Simulation summary

compound & space group & case & method & remark & result \\
\hline
Ca2Pd2Cd & Immm & r2SCAN structure, axes a < b < c & r2SCAN + SOC & - & average carrier speed at the Fermi level 7.69 ×10⁵ m/s \\
amorphous InGaZnO4 & - & O atom (bonded to 2 In and 1 Ga; to 2 In, 1 Ga and 1 Zn without the defect; 2.63 Å from the defect) at an O vacancy (charge 0; the missing O was bonded to 2 Ga and 1 Zn; nearest metals In at 2.1 Å, Zn at 2.1 Å, Ga at 2.2 Å, Ga at 2.9 Å and In at 3.2 Å) & r2SCAN meta-GGA & not checked against measurements; a learned potential made the glass; with the core hole its sign may differ & initial-state O 1s core-level binding energy shift relative to the O average in the defect-free film -0.26 eV; initial-state chemical shift of the O 1s XPS binding energy from the same atom's defect-free value -0.56 eV \\
SiClF$_2$ adsorbed on CoSi(100) exposing both Co and Si atoms & - & - & RPBE//rev-vdW-DF2 & the same calculation in rev-vdW-DF2 missed its lab check & reaction energy of formation from gaseous HF, SiH$_4$, HCl and H$_2$ -3.55 eV \\
diffusion of the Si vacancy along the coincidence interface of tetragonal MoSi2(110) with TiN(001) & - & coincidence-site match of 6:12 surface cells, θ = 1.7°, TiN strain 2.7%, -3.8% & r2SCAN meta-GGA & this method missed its lab check; an idealized interface & defect segregation energy, E$_{seg}$, from the MoSi$_2$ bulk to the boundary (negative for attraction) -2.03 eV \\
hydroxylated α-Al2O3(0001), with 15.3 bridging OH per nm² & - & band of the symmetric Si-C stretch of CH3 bonded to Si (mixed with the skeletal bend at Si bonded to two C, N and O; one mode per cell) at the reacting site after the step O-H* + SiMe2(NMe2)2 → O-SiMe2(NMe2)* + HNMe2, 1.4 nm² cell & DFT (PBEsol) & the product may have lower forms & average interatomic distance in the bonds that stretch 1.877 Å \\
gallium mononitride (GaN) & - & Fe interstitial, charge +3, spin 5/2, about C3v symmetry, nucleus: Fe with 3 N at 1.94 Å and 6 Ga at 2.43 to 2.54 Å, part of the defect and with the most spin & HSE06 hybrid DFT & - & Voronoi spin population of the atom 3.830 electrons; s-orbital spin population in the atom's PAW sphere 0.016 electrons; l = 1 component of the spin population in the atom's PAW sphere 0.044 electrons; integrated d spin density inside the atomic PAW sphere 3.727 electrons \\
bare Ru(0001) & - & ordered monolayer of the phosphonic acid C2H7O3P (R-PO(OH)2 → RPO3H* + ½ H2, R = ethyl), 4.54 molecules per nm², 2 per cell & optB88-vdW on rev-vdW-DF2 geometries & not checked against measurements; noisy by about 0.05 eV & bare-substrate work function 5.32 eV \\
cubic boron nitride (BN) & F$\bar{4}$3m & intrinsic stacking fault (ISF) on (111), ε$_⊥$ = −3% (tension positive), energies as enthalpies at the resulting constant normal stress, period 47 Å & HSE06 on r2SCAN geometries & not checked against measurements & calculated energy gap E$_g$ of the pristine crystal (no fault) 5.700 eV \\